First-principles data

formula; symmetry; case; method; Seebeck coefficient at 300 K (doping 1e+18 per cm³) [μV/K]; Seebeck coefficient at 300 K (doping 1e+19 per cm³) [μV/K]; Seebeck coefficient at 300 K (doping 1e+20 per cm³) [μV/K]; Seebeck coefficient at 300 K (doping 1e+21 per cm³) [μV/K]
CaAl₂Sb₂O₇; R32; holes; r2SCAN with spin–orbit coupling; 608; 411; 223; 87